r2SCAN+rVV10 predicts that Cs₃SmSb₂ in Pccm has a heat of formation of -0.8 eV per atom.

DFT (r2SCAN) predicts that ScSiCN(112̄0) surface in P6₃mc has a surface formation energy of 2.1 J/m^2.

r2SCAN+U gives CuVO₂ in C2/m a cell volume per atom of 11 Å3/atom.

r2SCAN+rVV10 predicts that AuSnO(BO3) in P-1 has a theoretical density of 7.38 g/cm^3, a formation energy ΔE_cp relative to the most competing phases of 187 meV atom⁻¹, a cohesive energy of the solid of 5.16 eV per atom and a Fermi-level density of states of 0.03 per eV per atom.

DFT (r2SCAN) gives W₅AuBi in Pmm2 (spin-restricted) a calculated energy band gap of 0.0 eV.

DFT (r2SCAN) predicts that Sr₃ZrSe₅ in C2/c has a heat of formation of -2.1 eV per atom.

DFT (r2SCAN) gives LaYCrO₆ in P1̄ a magnetic moment per atom of 0.0 μB/atom.

r2SCAN+rVV10 predicts that NiFeAl₂S₅ in P6₃mc has a cell volume per atom of 18 Å3/atom.

r2SCAN+U gives Li₆Mn₂O₅F₃ in C2/m a theoretical density of 3.58 g/cm^3 and a formation energy ΔE_cp relative to the most competing phases of 23 meV atom⁻¹.

DFT (r2SCAN) predicts that TaFe2Rh in P3m1 has a heat of formation of -0.2 eV per atom.

DD-r2SCANH with spin-orbit coupling predicts that YbBeCl₄ in Pnna has a DD-r²SCANH direct–fundamental gap difference E_g,dir − E_g of 0.00 eV.

hybrid DFT (HSE06) gives RbBa3CrTiRu2O12 in Cmme a calculated direct gap E_g^dir of 0.95 eV.

DFT (r2SCAN) gives Rb₂ScInF₆ in Fm3̄m a cell volume per atom of 19 Å3/atom.

DFT (r2SCAN) gives GaNbO₂ in P2₁/m a cell volume per atom of 13 Å3/atom.

DFT (r2SCAN) gives Ca₅As₈ in C2/m a bulk modulus K of 48 GPa.

DFT (r2SCAN) predicts that Pd₈Si in Pmmn has a cell volume per atom of 15 Å3/atom.